Calculated properties

| crystal | space group | system | functional | remark | result | experiment |
|---|---|---|---|---|---|---|
| polar orthorhombic (Pca21) ZrO2 with Sc on 6.25% of the cation sites and compensating vacancies on 1.56% of the O sites | - | clamped to the polar phase's (111) plane at +3% biaxial strain, in its own lowest orientation, one quasi-random Zr30Sc2O63 cell | GGA-PBEsol | not checked against measurements; the polar phase is strongly distorted; the best-oriented polar phase is strongly distorted | ΔE vs. polar Pca21 film 0.0 meV per formula unit | - |
| isolated GaN(0001) slab of 4 cation planes built from the P6_3mc wurtzite phase | - | bare, faces named by its polarization as cut | HSE06 on r2SCAN+rVV10 geometries | not checked against measurements; the film left that phase as it relaxed, and what it became depends on the search; the k-mesh can miss a band edge | ionization potential (IP) on the positive-polarization side 5.94 eV; E_vac − E_VBM at the negative polar surface 5.93 eV; electron affinity E_vac − EC on the side with positive bound polarization charge 2.31 eV; Eea (negatively polarised face) 2.29 eV; calculated energy band gap (counting any surface states) 3.6 eV | - |
| reaction W((CH3)3CN)2* → W((CH3)3CN)* + (CH3)3CN* on Si-terminated tetragonal WSi2(112) | - | - | rev-vdW-DF2 | a much lower path may exist | stretched W-N bond length in the TS geometry (bond breaking) 2.97 angstrom; rigid-slab imaginary frequency at the first-order saddle point, given as a positive number 59 cm⁻¹; net charge on the adsorbate at the saddle point (Bader partitioning) -0.75 e; zero-point energy correction to the forward activation energy -0.05 eV | - |
| a-InGaZnO4 (cooling rate 270 K/ps) | - | Zn atom (bonded to 4 O; 2.40 Å from the defect) at interstitial H (charge -1; as a hydroxyl; nearest metals Zn at 2.4 Å, Ga at 2.4 Å, Ga at 2.5 Å, In at 2.7 Å and Zn at 2.7 Å) | r²SCAN | not checked against measurements; a learned potential made the glass; the structure isn't a minimum in HSE06; it may ionize in a larger cell; metals trap two of the electrons, and in HSE06 such forms are almost never as stable as charge +1; without the cell's charged background, about 0.2 eV higher per unit of positive charge; with the core hole its sign may differ | Zn 1s XPS binding energy shift (initial-state approximation) referenced to the mean of all Zn sites in the defect-free film -0.22 eV; Zn 1s BE shift (initial state only, same atom, defective minus pristine) 0.26 eV | - |
| hexagonal BeHfSi | No. 194 | r2SCAN structure | r2SCAN+SOC | - | Sharvin conductance per unit area through the (0001) plane 0.131 ×10¹⁵ S/m²; Sharvin conductance per unit area through the (10-10) plane 0.114 ×10¹⁵ S/m²; Sharvin conductance per unit area through the (11-20) plane 0.113 ×10¹⁵ S/m²; Sharvin conductance per unit area through the (10-11) plane 0.119 ×10¹⁵ S/m² | - |
| NH2/NH-terminated β-Si3N4(0001) (6.0 NH2 nm⁻², 6.0 NH nm⁻²) | - | band of the symmetric N-H stretch of weakly hydrogen-bonded NH2 bonded to Si (5 modes per cell) at the reacting site before the step N-H* + Hf(NMe2)4 → N-Hf(NMe2)3* + HNMe2, 1.5 nm² cell | GGA-PBEsol | not checked against measurements; rough, from few k-points | absolute IR intensity A per cell (E ∥ surface, both directions summed) 1200 km/mol | - |
| the reaction CH3CHCHC* → CH3CCHC* + H* on Ni(111) | - | - | harmonic transition-state theory on rev-vdW-DF2 | this method missed its lab check on barriers | log10(kf/s⁻¹) at 200 °C 8.8; log10(kf/s⁻¹) at 300 °C 9.6; log10(kf/s⁻¹) at 400 °C 10.2; 300 °C reverse rate constant per site at unit coverages, log10(k/s⁻¹) 8.6 | - |
| CH3CH2CHC adsorbed on NiAl(110) exposing both Al and Ni atoms | - | - | rev-vdW-DF2 | this method missed its lab check | E_f (vs. CH4(g), H2(g)) 3.65 eV | - |
| monoclinic zirconium dioxide | No. 14 | S substitutional on O (SO), on the O site with 3 Zr neighbours at a mean 2.09 Å, net spin 0 μB at charge +2 and 1 μB at charge +1 | DD-r2SCAN | it has rearranged away from the named sites; a lower electronic state was found; one charge is never the lowest (negative U); the carrier changes its orbital on the way; the host also self-traps holes; such barriers missed their lab check, and real ones can be far lower | classical activation energy for hole capture at charge +1, from the CC diagram 0.05 eV; Marcus barrier height for hole trapping at the defect with charge +1 0.05 eV | - |
| isolated neutral Y–Pb diatomic system | - | lowest electronic state found, relative to the separate atoms | scalar-relativistic r2SCAN | not checked against measurements; lacks spin-orbit coupling, which matters here | energy relative to the separated atoms at R = 1.1 Å 188.7 eV; energy relative to the separated atoms at R = 1.2 Å 126.6 eV; energy relative to the separated atoms at R = 1.3 Å 86.20 eV; energy relative to the separated atoms at R = 1.4 Å 59.16 eV; energy relative to the separated atoms at R = 1.5 Å 40.62 eV; energy relative to the separated atoms at R = 1.6 Å 27.58 eV | - |
| gaseous GaH2(NHtBu)⁻ | - | doublet, anion of: (tert-butylamido)dihydridogallium | ωB97X-D3(BJ) | the ion is at best metastable | Ga Hirshfeld charge -0.11 e; Hirshfeld charge on each terminal H atom bonded to the central Ga -0.22 e; Hirshfeld charge on the tert-butylamido ligand -0.46 e; Hirshfeld spin population on the Ga atom 0.73; spin population (Hirshfeld) of each terminal hydrogen attached to the central gallium 0.05; Hirshfeld spin population on the tert-butylamido ligand 0.16 | - |
| diamond cubic silicon | - | Cu interstitial defect (Cu_{i}), net spin 0 μB at charge +1 and 1 μB at charge 0 | HISS | depends on the cell's size; this method missed its lab check | transition level ε(1+/0) measured from the VBM 1.32 eV; transition level ε(1+/0) measured down from the CBM 0.10 eV | Si (Fd-3m): defect level below the conduction band 0.15 eV (for Cu, donor, interstitial Cu) |
| bare Pnma-NiSi(010) (shortest cell edge along b) | - | C atom (bonded to 3 H and Si; one of 3 alike) of intact adsorbed SiHMe3, coverage 0.89 per nm² | r2SCAN on r2SCAN+rVV10 geometries | the thin slab distorts; the surface is metastable, as it has a lower form; the hole is probably overscreened in this small cell | C Bader charge (core-hole state, incl. hole charge) -1.40 e; Bader electrons gained by the adsorbate upon core-hole creation (overestimates the charge transfer) 0.31 | - |
| an O vacancy holding one H in amorphous In-Ga oxide (In:Ga = 1:1) | - | charge 0, with H bonded to Ga at 1.55 Å, In at 1.95 Å, and 2.33 Å from the nearest O | r²SCAN | a learned potential made the glass | Bader net charge on hydrogen -0.42 e | - |
| amorphous In-Ga-Zn oxide (In:Ga:Zn = 10:1:1) | - | O atom (bonded to 3 In and 1 Ga; 3.40 Å from the defect) at interstitial H (charge -1; as H on metal; nearest metals In at 1.8 Å, In at 2.1 Å, In at 2.9 Å, In at 2.9 Å and In at 3.2 Å) | r²SCAN | not checked against measurements; a learned potential made the glass; usually not the lowest form at this charge; without the cell's charged background, about 0.2 eV higher per unit of positive charge; with the core hole its sign may differ | O 1s XPS binding energy shift (initial-state approximation) referenced to the mean of all O sites in the defect-free film -0.02 eV; O 1s BE shift (initial state only, same atom, defective minus pristine) -0.07 eV | - |
| a-InGaO (In:Ga = 1:5) | - | Ga atom (bonded to 4 O at 1.84 to 1.88 Å) (the higher in coupling of 2 such), defect-free, quenched sample 1 | LAK on r2SCAN geometries | such values missed their lab check; a learned potential made the glass | ⁷¹Ga quadrupolar coupling constant C_Q 26.3 MHz | - |